Simulation summary

r²SCAN predicts that Ti3CoNi4Si4 (space group Pm) has an electronic DOS in a window of about ±0.4 eV centered on the Fermi energy of 0.683 states/eV per atom.
GGA-PBE predicts that BaCu (space group P63/mmc) (remark: doubtful: the average over energy may be far from the value at the Fermi level itself, and can even change the other way) has an electronic DOS in a window of about ±0.4 eV centered on the Fermi energy of 0.784 states/eV per atom.
LDA predicts that CoVSi (space group Pnma, #62) has an electronic DOS in a window of about ±0.4 eV centered on the Fermi energy of 0.763 states/eV per atom.
GGA-PBEsol gives Se substituting for S (Se_S) (site 3 of 4) in CuTa2S4 (space group P3m1, #156) (1 in every 16 substituted) (remark: doubtful) an electronic DOS in a window of about ±0.4 eV centered on the Fermi energy of 0.339 states/eV per atom.